crystal	space group	system	theory	remark	result
Ir2PtNi	I-4m2	biaxially strained by -0.75% in the (001) plane	rMS-RPBEl	-	density of states N(E) averaged over approximately E_F ± 0.2 eV 1.108 states/eV per atom; average Fermi velocity 3.542 10⁵ m/s; E_strain 2.388 meV atom⁻¹; direction-averaged in-plane stress σ_ip (positive for tension) -4.033 GPa
GaAg3	P-6m2	lattice fixed to that of AuAg3	r²SCAN	-	density of states N(E) averaged over approximately E_F ± 0.2 eV 0.232 states/eV per atom; Drude plasma energy ħω_p averaged over directions 7.649 eV; Drude ħω_p (ab-plane component) 7.542 eV; unscreened plasma frequency along c 7.860 eV; product of resistivity and electron mean free path, averaged over directions 10.98 10⁻¹⁶ Ω m²; resistivity–mean free path product in the basal plane 10.58 10⁻¹⁶ Ω m²
B2 PdAl	Pm-3m	+2.25% shear deformation between [110] and [001]	LDA	-	density of states N(E) averaged over approximately E_F ± 0.2 eV 0.316 states/eV per atom; average Fermi velocity 10.44 10⁵ m/s
V6RuCo	Pm-3	-	HISS	-	density of states N(E) averaged over approximately E_F ± 0.2 eV 0.488 states/eV per atom
TiZrCrMo3	R3m	-	r²SCAN	doubtful: the average over energy may be far from the value at the Fermi level itself, and can even change the other way	density of states N(E) averaged over approximately E_F ± 0.2 eV 0.554 states/eV per atom
Sc3RuAg2	P4/mmm	+2% axial strain along [001] at fixed cross-section	LAK	-	density of states N(E) averaged over approximately E_F ± 0.2 eV 0.660 states/eV per atom; E_strain 2.462 meV atom⁻¹; σ_uniaxial (tensile > 0) 1.908 GPa
MoPt2-type VPt2	Immm	biaxially strained by +1% in the (001) plane	PBEsol	-	density of states N(E) averaged over approximately E_F ± 0.2 eV 0.704 states/eV per atom; average Fermi velocity 4.547 10⁵ m/s; E_strain 4.504 meV atom⁻¹; direction-averaged in-plane stress σ_ip (positive for tension) 4.911 GPa
In3AlN3Sb	P3m1	lattice fixed to that of In3AlN3As	rMS-RPBEl	-	density of states N(E) averaged over approximately E_F ± 0.2 eV 0.104 states/eV per atom
ZrAgCuSn	F-43m	lattice fixed to that of ZrRhCuSn	rev-vdW-DF2	-	density of states N(E) averaged over approximately E_F ± 0.2 eV 0.468 states/eV per atom; average Fermi velocity 4.529 10⁵ m/s
AuAg3In2	Amm2	-	r2SCAN+SOC	-	density of states N(E) averaged over approximately E_F ± 0.2 eV 0.282 states/eV per atom
AuCu4Sn	F-43m	-	HSE06	-	density of states N(E) averaged over approximately E_F ± 0.2 eV 0.306 states/eV per atom
ordered Ta1.5Nb2.5Pt	Amm2	+3.6% shear deformation between [010] and [100]	SCAN+rVV10	-	density of states N(E) averaged over approximately E_F ± 0.2 eV 0.971 states/eV per atom; E_strain 4.978 meV atom⁻¹; shear stress σ_s 2.880 GPa